Calculated properties

When Au₂Mn (I4/mmm) is calculated with r2SCAN, the atomic volume is 16.7 A^3/atom.
We ran WC on IrKF₆ (R-3m) and found that its magnetization M is 0.25 μB/atom.